Relaxed structures from a DFT study of these cases:
- an O vacancy with added H near the interface of monoclinic HfO2(001) on amorphous SiO2
- an O vacancy near the interface of monoclinic HfO2(001) on amorphous SiO2

They can include metastable forms and reference structures, such as a clean host or a free molecule. Learned potentials proposed many of the starting structures, and made any amorphous part.

A periodic cell (HHf50O177Si39, net moment 1 μB), relaxed in HSE06:
267
Lattice="11.4649 0 0 0.1224 11.5557 0 0 0 26.6217" pbc="T T T"
O 10.487 1.829 0.112
O 0.511 4.08 0.061
O 2.873 8.644 0.088
O 7.93 8.835 0.103
O 3.443 11.323 0.097
O 1.18 6.734 0.206
O 6.147 4.149 0.314
O 2.771 2.299 0.516
O 9.616 5.298 0.521
O 0.583 9.304 0.511
O 7.45 0.257 0.623
Hf 5.683 11.405 0.676
O 5.451 7.017 0.754
Hf 3.542 6.781 0.933
Hf 9.989 9.014 0.969
Hf 0.774 2.233 1.227
Hf 7.746 4.488 1.255
Hf 9.115 0.791 1.412
Hf 4.715 3.192 1.394
Hf 0.119 5.589 1.585
Hf 2.399 10.098 1.555
Hf 6.813 7.994 1.678
O 1.188 0.316 1.783
O 8.302 2.687 1.82
O 3.606 4.907 1.757
O 5.843 9.732 1.887
O 10.619 7.353 2.002
O 5.461 1.451 2.367
O 10.119 10.692 2.399
O 0.899 3.777 2.547
O 7.734 6.169 2.467
O 3.276 8.355 2.566
O 10.814 1.747 2.744
O 8.608 8.67 2.717
O 6.293 4.021 2.832
O 1.66 6.271 2.825
O 3.845 10.963 2.789
O 3.534 2.857 3.229
O 10.317 5.119 3.229
O 8.136 0.561 3.288
O 1.24 9.74 3.271
O 5.88 7.584 3.491
Hf 0.209 0.003 3.656
Hf 7.138 2.294 3.692
Hf 2.612 4.623 3.695
Hf 9.486 6.972 3.71
Hf 4.828 9.351 3.748
Hf 3.963 1.056 4.034
Hf 1.762 7.934 4.131
Hf 8.658 10.302 4.1
Hf 10.851 3.356 4.16
Hf 6.308 5.693 4.179
O 1.929 0.793 4.416
O 8.848 3.043 4.512
O 4.313 5.393 4.482
O 6.647 10.035 4.46
O 11.217 7.568 4.562
O 5.854 1.322 5.039
O 10.538 10.559 5.047
O 1.3 3.643 5.106
O 8.21 5.937 5.12
O 3.636 8.256 5.16
O 11.149 1.473 5.341
O 6.599 3.784 5.392
O 2.06 6.082 5.413
O 8.946 8.391 5.37
O 4.373 10.727 5.351
O 3.591 2.052 5.906
O 1.358 8.976 5.92
O 8.275 11.303 5.926
O 10.492 4.386 5.96
O 5.95 6.599 6.051
Hf 1.589 1.745 6.288
Hf 8.476 4.061 6.349
Hf 10.847 8.629 6.34
Hf 6.276 10.969 6.297
Hf 3.922 6.364 6.375
Hf 9.898 0.426 6.714
Hf 5.312 2.758 6.723
Hf 3.101 9.663 6.745
Hf 0.768 5.071 6.79
Hf 7.693 7.356 6.791
O 2.134 11.454 7.047
O 8.964 2.242 7.136
O 4.361 4.54 7.145
O 6.708 9.13 7.104
O 11.301 6.857 7.225
O 10.873 10.286 7.645
O 6.202 1.057 7.661
O 1.648 3.36 7.721
O 8.566 5.662 7.771
O 3.995 7.965 7.768
O 4.781 10.527 7.935
O 0.1 1.296 7.954
O 7.019 3.631 8
O 2.443 5.925 8.034
O 9.348 8.201 8.03
O 8.82 0.09 8.518
O 4.279 2.44 8.548
O 2.008 9.312 8.507
O 11.155 4.714 8.622
O 6.663 7.042 8.682
Hf 7.907 1.88 8.907
Hf 5.663 8.814 8.941
Hf 1.089 11.123 8.881
Hf 3.319 4.215 8.973
Hf 10.225 6.518 9.06
Hf 4.697 0.604 9.293
Hf 0.155 2.899 9.381
Hf 7.101 5.214 9.439
Hf 9.371 9.841 9.355
Hf 2.486 7.563 9.451
O 2.703 0.27 9.679
O 7.385 9.546 9.729
O 9.633 2.449 9.871
O 5.097 4.902 9.861
O 0.518 7.13 9.896
O 11.249 10.142 10.201
O 6.581 0.857 10.257
O 2.021 3.183 10.321
O 8.962 5.386 10.401
O 4.42 7.746 10.393
O 7.336 3.301 10.543
O 5.134 10.239 10.513
O 0.465 1 10.555
O 2.835 5.6 10.619
O 9.684 7.924 10.725
O 4.316 1.622 11.086
O 2.101 8.854 11.101
O 8.963 10.963 11.134
O 11.25 3.873 11.26
Hf 2.318 1.234 11.545
O 6.714 6.133 11.521
Hf 9.216 3.632 11.597
Hf 4.709 5.934 11.615
Hf 7.055 10.467 11.604
Hf 0.102 8.265 11.689
Hf 6.125 2.211 11.803
Hf 10.749 11.54 11.833
Hf 3.838 9.49 11.896
Hf 1.554 4.597 12.031
Hf 8.417 7.044 12.383
O 7.516 8.767 12.378
O 2.998 11.155 12.356
O 5.012 3.875 12.483
O 1.453 6.848 12.49
O 10.993 9.842 12.703
O 9.625 1.658 12.786
O 7.196 0.677 12.877
O 2.559 2.912 12.89
O 3.969 7.742 13.006
O 7.609 3.074 13.06
O 9.351 4.952 13.092
O 5.437 10.53 13.082
O 0.669 0.695 13.166
O 10.497 7.078 13.164
O 3.279 5.413 13.258
Si 2.674 6.898 13.545
O 4.779 1.628 13.639
Si 8.244 1.7 13.646
Si 4.02 3.15 13.573
O 0.476 4.791 13.655
Si 10.59 5.595 13.938
Si 5.018 0.064 14.244
O 1.545 9.877 14.264
O 8.128 6.954 14.369
Si 0.792 11.338 14.488
O 2.147 7.43 14.978
O 4.034 3.649 15.069
O 3.9 11.07 15.078
O 10.743 11.077 15.061
O 8.212 1.636 15.266
O 6.133 0.219 15.389
O 10.423 5.396 15.541
Si 1.525 8.828 15.501
O 8.9 9.178 15.581
O 1.493 0.414 15.753
Si 8.256 7.683 15.781
O 11.457 8.694 15.959
Si 10.296 9.838 16.02
Si 6.919 1.327 16.244
Si 2.876 11.1 16.308
O 6.78 7.772 16.413
O 6.05 2.683 16.479
Si 4.683 3.552 16.54
O 2.419 9.565 16.645
O 4.931 5.068 17.036
O 9.126 6.968 16.98
Si 10.321 5.886 17.077
Si 3.881 6.34 17.166
O 3.534 2.87 17.433
O 0.27 6.536 17.539
O 10.205 10.391 17.517
O 3.391 0.24 17.604
O 7.246 0.7 17.692
O 4.586 7.718 17.689
Si 6.121 8.234 17.797
O 6.409 9.809 17.913
O 10.052 4.745 18.241
O 2.735 5.961 18.262
Si 3.095 1.643 18.366
O 1.529 1.694 18.714
Si 7.066 11.029 18.737
Si 1.271 6.366 18.797
Si 10.078 10.607 19.098
H 5.207 5.445 19.219
O 6.686 7.545 19.151
O 8.491 10.69 19.44
O 10.755 0.392 19.484
O 1.363 7.74 19.62
O 4.025 1.723 19.669
Si 10.741 4.407 19.703
O 0.679 5.212 19.757
Si 0.409 1.482 19.865
O 10.783 9.392 19.904
O 5.949 11.349 19.855
O 11.055 2.856 19.971
Si 6.136 6.266 19.97
O 7.412 5.363 20.343
Si 0.758 8.932 20.491
O 1.838 10.149 20.459
Si 4.85 0.774 20.676
O 9.828 4.843 20.968
O 1.205 1.022 21.222
O 5.359 6.707 21.342
O 5.893 1.682 21.498
O 3.698 0.009 21.557
Si 8.356 4.983 21.584
Si 2.216 11.254 21.595
O 5.226 4.131 21.981
O 0.572 8.491 22.042
O 7.772 3.576 22.208
Si 6.272 2.963 22.384
Si 5.007 5.651 22.509
O 8.312 6.191 22.686
O 1.732 10.614 23.026
O 3.526 5.773 23.081
Si 0.759 9.339 23.404
O 5.991 5.857 23.775
O 6.052 2.43 23.905
O 10.785 9.817 23.941
Si 7.386 6.609 23.964
O 7.106 8.168 24.244
O 10.124 0.695 24.336
O 11.226 2.977 24.425
O 1.703 4.659 24.38
O 8.283 10.398 24.488
O 3.517 1.424 24.594
Si 3.216 5.156 24.552
O 1.335 8.41 24.594
O 10.699 5.49 24.761
Si 9.808 10.756 24.796
Si 4.799 2.414 24.901
O 4.148 3.879 24.927
Si 0.32 4.35 25.073
Si 11.084 1.605 25.215
O 8.127 6.024 25.287
Si 7.271 9.409 25.288
O 1.12 1.071 25.683
O 3.452 6.212 25.692
O 5.945 10.2 25.71
Si 9.664 6.205 25.769
Si 2.755 1.092 25.987
O 10.128 7.709 26.008
Si 1.376 8.215 26.191
O 5.198 1.822 26.376
O 9.969 10.752 26.413

A periodic cell (HHf50O177Si39, charge -1), relaxed in HSE06:
267
Lattice="11.4649 0 0 0.1224 11.5557 0 0 0 26.6217" pbc="T T T"
O 10.527 1.779 0.124
O 0.506 4.059 0.083
O 2.886 8.633 0.071
O 7.938 8.81 0.107
O 3.483 11.321 0.115
O 1.198 6.718 0.199
O 6.186 4.157 0.345
O 2.808 2.295 0.528
O 9.584 5.29 0.483
O 0.599 9.275 0.507
O 7.484 0.226 0.639
Hf 5.71 11.394 0.704
O 5.463 7.017 0.756
Hf 3.558 6.769 0.931
Hf 10.004 8.988 0.97
Hf 0.805 2.209 1.246
Hf 7.783 4.463 1.297
Hf 9.142 0.767 1.436
Hf 4.749 3.185 1.419
Hf 0.131 5.575 1.593
Hf 2.417 10.072 1.564
Hf 6.826 7.977 1.699
O 1.212 0.29 1.792
O 8.329 2.655 1.844
O 3.628 4.897 1.766
O 5.863 9.718 1.906
O 10.627 7.327 2.009
O 5.479 1.424 2.377
O 10.14 10.663 2.401
O 7.745 6.15 2.492
O 0.919 3.757 2.56
O 3.289 8.327 2.567
O 8.625 8.645 2.737
O 10.84 1.721 2.756
O 1.661 6.245 2.842
O 3.856 10.934 2.813
O 6.312 3.988 2.862
O 3.56 2.84 3.247
O 10.314 5.085 3.214
O 8.16 0.532 3.31
O 1.26 9.711 3.285
O 5.888 7.559 3.505
Hf 7.16 2.265 3.727
Hf 2.626 4.602 3.719
Hf 9.498 6.946 3.734
Hf 0.349 11.532 3.677
Hf 4.84 9.327 3.776
Hf 3.976 1.032 4.059
Hf 8.675 10.274 4.129
Hf 10.87 3.333 4.182
Hf 6.322 5.669 4.21
Hf 1.776 7.906 4.159
O 1.943 0.776 4.423
O 8.868 3.017 4.533
O 4.328 5.371 4.499
O 6.661 10.005 4.48
O 11.233 7.526 4.59
O 5.871 1.295 5.055
O 1.318 3.617 5.118
O 8.228 5.913 5.14
O 10.557 10.535 5.058
O 3.65 8.23 5.181
O 11.162 1.449 5.354
O 6.621 3.757 5.416
O 2.079 6.055 5.441
O 8.967 8.362 5.402
O 4.388 10.694 5.381
O 3.606 2.01 5.929
O 8.29 11.268 5.95
O 10.51 4.377 5.967
O 1.374 8.93 5.955
O 5.967 6.567 6.077
Hf 1.6 1.714 6.316
Hf 6.291 10.93 6.331
Hf 8.493 4.034 6.386
Hf 3.938 6.329 6.415
Hf 10.864 8.59 6.383
Hf 9.913 0.398 6.746
Hf 5.328 2.73 6.755
Hf 0.784 5.04 6.83
Hf 7.71 7.325 6.837
Hf 3.115 9.623 6.796
O 2.131 11.404 7.039
O 6.723 9.098 7.128
O 8.973 2.211 7.153
O 4.362 4.503 7.154
O 11.351 6.847 7.297
O 6.216 1.016 7.682
O 1.659 3.329 7.731
O 10.887 10.249 7.655
O 8.585 5.628 7.799
O 4.018 7.919 7.806
O 0.112 1.271 7.96
O 7.029 3.595 8.019
O 4.793 10.483 7.969
O 2.458 5.885 8.084
O 9.371 8.161 8.08
O 8.85 0.062 8.556
O 4.314 2.418 8.57
O 11.159 4.681 8.633
O 2.042 9.278 8.59
O 6.689 7.023 8.712
Hf 7.915 1.849 8.944
Hf 1.101 11.11 8.904
Hf 3.34 4.184 9.029
Hf 5.68 8.787 8.993
Hf 10.253 6.483 9.129
Hf 4.708 0.572 9.321
Hf 0.176 2.875 9.422
Hf 9.401 9.81 9.407
Hf 7.099 5.181 9.485
Hf 2.512 7.501 9.525
O 2.708 0.301 9.632
O 7.398 9.554 9.737
O 9.645 2.423 9.881
O 5.1 4.897 9.858
O 0.558 7 10.047
O 11.27 10.164 10.201
O 6.602 0.815 10.291
O 2.032 3.168 10.329
O 8.975 5.37 10.435
O 4.447 7.73 10.454
O 0.475 0.973 10.568
O 7.353 3.267 10.566
O 5.131 10.184 10.579
O 2.862 5.582 10.7
O 9.746 7.886 10.788
O 4.321 1.577 11.082
O 8.994 10.884 11.207
O 11.249 3.866 11.269
O 2.151 8.636 11.252
O 6.73 6.093 11.507
Hf 2.333 1.196 11.559
Hf 9.219 3.559 11.627
Hf 7.049 10.44 11.641
Hf 4.709 5.903 11.698
Hf 6.11 2.162 11.858
Hf 0.245 8.056 11.889
Hf 10.804 11.436 11.867
Hf 3.901 9.35 12.015
Hf 1.539 4.585 12.148
O 2.919 11.009 12.219
Hf 8.441 6.999 12.318
O 7.441 8.697 12.328
O 5.104 3.882 12.454
O 11.107 9.723 12.713
O 9.613 1.599 12.799
O 7.198 0.603 12.93
O 2.571 2.879 12.856
O 1.634 6.626 12.888
O 0.66 0.855 13.141
O 7.618 3.01 13.084
O 9.273 4.92 13.101
O 4.087 7.504 13.121
O 10.565 6.934 13.187
O 5.371 10.536 13.153
O 3.393 5.118 13.362
O 4.827 1.703 13.568
Si 3.964 3.387 13.563
Si 8.242 1.64 13.681
O 0.359 4.555 13.729
Si 10.537 5.468 13.972
Si 2.904 6.708 14.079
Si 4.967 0.179 14.23
O 8.213 7.039 14.303
O 1.485 10.272 14.384
Si 0.603 0.134 14.569
O 2.106 7.887 14.966
O 10.645 11.33 15.015
O 3.754 11.355 15.017
O 3.922 3.389 15.157
O 8.162 1.621 15.306
O 6.037 0.268 15.429
O 8.876 9.324 15.525
O 10.312 5.365 15.566
Si 1.472 9.188 15.568
Si 8.236 7.816 15.686
O 1.399 0.808 15.824
O 11.407 8.973 16.004
Si 10.221 10.07 15.984
O 6.726 7.941 16.189
Si 6.851 1.355 16.28
Si 2.802 11.444 16.299
Si 3.717 6.411 16.473
O 6.04 2.746 16.567
Si 4.665 3.629 16.557
O 4.871 5.223 16.704
O 2.305 9.956 16.747
O 8.994 7.05 16.925
O 4.383 7.829 17.03
Si 10.179 5.965 17.051
O 3.463 0.562 17.525
O 11.524 6.736 17.485
Si 5.877 8.236 17.509
O 10.091 10.656 17.468
O 7.164 0.666 17.709
O 3.598 3.171 17.682
O 2.566 6.146 17.657
O 6.267 9.758 17.923
O 9.981 4.805 18.204
Si 3.125 1.844 18.449
Si 1.253 6.471 18.532
Si 6.984 10.968 18.719
O 1.546 1.779 18.769
O 6.244 7.353 18.817
H 5.168 5.054 19.134
Si 10.033 10.69 19.067
O 8.435 10.643 19.418
O 10.699 0.472 19.529
O 0.739 5.26 19.506
O 1.414 7.771 19.49
Si 10.771 4.494 19.617
O 4.027 1.779 19.77
Si 5.965 6.094 19.769
O 10.821 9.446 19.764
Si 0.39 1.546 19.885
O 5.897 11.32 19.865
O 11.072 2.949 19.974
O 7.389 5.471 20.22
Si 0.784 8.952 20.379
O 1.853 10.181 20.413
Si 4.854 0.771 20.712
O 9.841 4.967 20.867
O 5.175 6.573 21.131
O 1.18 1.038 21.234
O 5.946 1.638 21.531
Si 8.344 5.078 21.453
O 3.684 0.019 21.587
Si 2.201 11.265 21.578
O 0.575 8.5 21.941
O 5.192 4.073 21.963
O 7.763 3.662 22.094
Si 6.305 2.968 22.358
Si 4.958 5.617 22.408
O 8.316 6.282 22.561
O 1.711 10.593 22.994
O 3.511 5.734 23.068
Si 0.747 9.303 23.342
O 5.998 5.926 23.608
O 6.126 2.467 23.904
Si 7.401 6.649 23.86
O 10.764 9.763 23.882
O 7.108 8.19 24.224
O 10.188 0.65 24.334
O 11.236 2.953 24.447
O 1.746 4.594 24.424
O 8.296 10.401 24.499
O 3.583 1.431 24.609
Si 3.25 5.135 24.555
O 1.323 8.395 24.561
O 10.744 5.478 24.759
Si 9.835 10.717 24.783
Si 4.872 2.422 24.909
O 4.219 3.887 24.931
Si 0.342 4.323 25.091
Si 11.126 1.57 25.226
O 8.159 6.019 25.15
Si 7.283 9.406 25.296
O 1.174 1.064 25.682
O 3.477 6.21 25.679
Si 9.663 6.19 25.726
O 5.962 10.199 25.725
Si 2.808 1.093 25.997
O 10.133 7.688 25.999
Si 1.389 8.198 26.167
O 5.257 1.828 26.387
O 10.004 10.704 26.397

A periodic cell (Hf50O178Si39), relaxed in r2SCAN:
267
Lattice="11.4649 0 0 0.1224 11.5557 0 0 0 26.6217" pbc="T T T"
O 3.003 8.74 -0.001
O 10.542 1.942 0.052
O 3.483 11.397 0.137
O 5.826 7.146 0.185
O 8.025 9.094 0.211
O 6.131 4.309 0.311
O 1.4 6.824 0.28
O 2.83 2.362 0.516
O 0.676 9.361 0.475
O 9.792 5.268 0.604
O 7.481 0.323 0.696
Hf 3.695 6.863 0.759
Hf 5.68 11.544 0.775
Hf 10.081 9.099 0.966
Hf 0.824 2.304 1.176
Hf 7.806 4.576 1.19
Hf 9.178 0.867 1.38
Hf 4.73 3.295 1.358
Hf 2.443 10.164 1.528
Hf 0.223 5.642 1.569
O 3.69 5.088 1.743
Hf 6.95 8.084 1.688
O 1.217 0.374 1.771
O 8.328 2.756 1.776
O 5.852 9.722 1.852
O 10.701 7.428 2.01
O 5.496 1.548 2.377
O 7.791 6.226 2.433
O 10.163 10.742 2.401
O 0.957 3.83 2.514
O 3.284 8.411 2.504
O 10.844 1.815 2.712
O 8.639 8.706 2.721
O 6.334 4.088 2.806
O 3.925 11.031 2.763
O 1.648 6.308 2.925
O 3.56 2.936 3.202
O 10.396 5.181 3.249
O 8.19 0.624 3.296
O 5.763 7.519 3.27
O 1.29 9.806 3.283
Hf 0.236 0.067 3.64
Hf 7.172 2.356 3.665
Hf 2.633 4.69 3.723
Hf 9.552 7.001 3.705
Hf 4.829 9.377 3.71
Hf 3.993 1.135 4.02
Hf 10.887 3.408 4.137
Hf 6.328 5.715 4.146
Hf 1.786 7.99 4.125
Hf 8.692 10.361 4.092
O 1.965 0.848 4.396
O 6.665 10.008 4.422
O 8.882 3.11 4.482
O 4.345 5.397 4.507
O 11.252 7.618 4.579
O 5.885 1.354 5.016
O 10.569 10.596 5.043
O 1.33 3.68 5.098
O 8.229 5.972 5.088
O 3.663 8.282 5.136
O 11.168 1.513 5.318
O 4.379 10.746 5.34
O 6.617 3.82 5.376
O 8.963 8.423 5.358
O 2.092 6.113 5.463
O 3.613 2.087 5.906
O 8.282 11.319 5.911
O 10.518 4.417 5.969
O 5.964 6.678 5.99
O 1.385 8.981 5.97
Hf 1.604 1.768 6.28
Hf 8.497 4.099 6.337
Hf 10.855 8.655 6.349
Hf 6.279 10.979 6.278
Hf 3.948 6.383 6.391
Hf 9.913 0.461 6.692
Hf 5.347 2.777 6.714
Hf 0.787 5.094 6.803
Hf 7.708 7.39 6.768
Hf 3.127 9.674 6.756
O 2.129 11.454 7.022
O 8.965 2.273 7.105
O 6.697 9.148 7.084
O 4.39 4.566 7.155
O 11.321 6.886 7.243
O 6.218 1.062 7.634
O 10.889 10.313 7.647
O 1.667 3.376 7.711
O 8.569 5.691 7.752
O 4.009 7.974 7.771
O 0.101 1.327 7.926
O 4.781 10.544 7.93
O 7.017 3.655 7.993
O 9.344 8.235 7.993
O 2.449 5.936 8.086
O 8.839 0.133 8.485
O 4.316 2.454 8.554
O 2.061 9.331 8.629
O 11.167 4.733 8.652
O 6.652 7.059 8.679
Hf 7.909 1.905 8.895
Hf 5.641 8.826 8.943
Hf 1.087 11.145 8.862
Hf 3.334 4.212 8.979
Hf 10.206 6.544 9.052
Hf 4.695 0.607 9.284
Hf 9.358 9.873 9.325
Hf 0.169 2.903 9.378
Hf 7.067 5.233 9.451
Hf 2.434 7.526 9.513
O 2.698 0.324 9.608
O 7.364 9.625 9.646
O 9.636 2.466 9.862
O 5.061 4.92 9.874
O 0.473 7.132 9.953
O 6.577 0.874 10.228
O 11.276 10.12 10.209
O 2.068 3.117 10.298
O 8.958 5.425 10.393
O 0.459 0.981 10.509
O 7.336 3.317 10.538
O 4.383 7.733 10.459
O 5.095 10.188 10.531
O 9.623 8.014 10.64
O 2.763 5.583 10.678
O 4.321 1.543 11.123
O 8.935 11.031 11.062
O 11.294 3.756 11.308
O 2.069 8.477 11.403
Hf 2.316 1.131 11.539
O 6.69 6.102 11.502
Hf 9.23 3.655 11.607
Hf 7.019 10.511 11.554
Hf 4.661 5.943 11.694
Hf 11.465 8.456 11.652
Hf 10.565 0.103 11.81
Hf 6.126 2.227 11.792
Hf 1.671 4.428 12.029
Hf 3.906 9.307 12.008
O 7.45 8.777 12.246
O 2.907 10.958 12.175
Hf 8.37 7.064 12.282
O 4.953 3.832 12.493
O 10.803 9.961 12.691
O 7.198 0.7 12.841
O 9.61 1.716 12.793
O 2.565 2.789 12.931
O 9.436 5.04 13.018
O 10.548 7.229 13.041
O 0.655 0.757 13.129
O 7.605 3.115 13.063
O 5.414 10.497 13.062
O 3.189 5.484 13.2
O 4.293 7.61 13.196
O 0.6 5.186 13.42
Si 4.036 3.034 13.618
O 4.805 1.548 13.667
Si 8.218 1.727 13.656
Si 10.644 5.773 13.842
O 1.436 9.979 14.135
O 8.084 6.993 14.225
Si 3.336 6.729 14.303
Si 5.157 11.537 14.282
O 1.913 7.523 14.463
Si 0.737 11.42 14.483
O 3.997 3.623 15.06
O 3.875 11 15.053
O 10.689 11.159 15.062
O 8.196 1.607 15.259
Si 1.394 8.814 15.268
O 6.195 0.071 15.372
O 10.515 5.521 15.416
O 8.8 9.227 15.42
O 1.499 0.427 15.728
O 3.865 6.389 15.714
Si 8.121 7.743 15.653
O 11.321 8.663 15.704
Si 10.205 9.835 15.913
Si 6.91 1.233 16.244
O 6.651 7.891 16.246
Si 2.816 10.996 16.275
O 5.965 2.524 16.391
O 2.285 9.463 16.47
Si 4.632 3.446 16.556
O 8.945 6.936 16.803
Si 10.191 5.929 16.967
O 4.973 4.856 17.151
O 3.442 2.669 17.317
Si 4.034 6.217 17.544
O 10.125 10.241 17.453
O 3.303 0.055 17.62
O 11.437 6.727 17.595
O 4.477 7.841 17.557
O 7.271 0.658 17.695
Si 6.015 8.257 17.7
O 2.418 5.968 17.803
O 6.327 9.834 17.86
O 9.943 4.647 17.96
Si 2.994 1.505 18.317
O 1.418 1.571 18.623
Si 1.122 6.318 18.67
Si 7.015 10.988 18.731
O 6.644 7.481 18.979
Si 9.994 10.45 19.045
O 4.491 5.989 19.174
O 10.674 0.237 19.416
O 8.422 10.569 19.42
Si 10.536 4.312 19.478
O 3.902 1.626 19.632
O 0.486 5.109 19.562
O 1.32 7.574 19.665
Si 0.273 1.396 19.759
O 10.886 2.759 19.784
O 10.654 9.197 19.833
O 6.947 5.032 19.889
Si 5.897 6.302 19.859
O 5.926 11.37 19.853
O 1.62 10.05 20.385
Si 0.627 8.771 20.456
O 9.455 4.735 20.611
Si 4.675 0.642 20.652
O 1.064 0.963 21.139
Si 7.911 4.594 21.132
O 5.607 6.747 21.395
O 3.639 11.341 21.407
Si 2.036 11.16 21.487
O 7.645 3.003 21.586
O 5.461 1.468 21.756
O 0.434 8.405 22.042
O 5.332 4.059 22.192
Si 6.228 2.744 22.334
O 7.448 5.44 22.421
Si 5.649 5.645 22.616
O 3.936 5.824 23.014
O 1.604 10.571 22.963
Si 0.685 9.28 23.368
O 6.217 2.38 23.96
O 10.75 9.778 24
O 10.236 0.749 24.296
O 1.773 4.942 24.279
O 5.948 5.889 24.275
O 11.408 3.061 24.37
Si 3.391 5.21 24.359
O 8.308 10.52 24.516
O 3.633 1.396 24.598
O 1.332 8.382 24.569
O 6.957 8.253 24.662
O 10.639 5.504 24.794
Si 9.858 10.837 24.793
Si 4.901 2.433 24.873
O 4.128 3.845 24.921
Si 0.434 4.48 25.001
Si 11.178 1.698 25.158
Si 6.613 6.824 25.317
Si 7.286 9.648 25.412
O 3.586 6.208 25.633
O 1.19 1.133 25.682
O 5.956 10.451 25.767
O 8.014 6.094 25.864
Si 9.668 6.217 25.872
Si 2.825 1.153 25.971
O 10.138 7.725 26.067
Si 1.491 8.28 26.155
O 5.263 1.914 26.411
O 10.045 10.862 26.419
O 0.673 4.188 26.618
